Computed values

trigonal PdNi₅ (space group P3̄m1) by DFT (PBEsol) => volume 11.2 Å³ per atom